yuanjiangite (AuSn), (0001) face, terminated by half a plane of Sn over Au; r2SCAN; average surface stress (fxx + fyy)/2 (positive in tension) 1.9 N/m